First-principles data

Au(S) Σ11 (113)/[1-10] symmetric tilt grain boundary, fcc Au host with S at the boundary (area per solute atom of 0.71 nm²) was studied in DFT (PBEsol) (remark: the same calculation in r2SCAN missed its lab check), where its segregation energy from a substitutional site in bulk Au (negative if bound) (most stable site) equals -0.35 eV.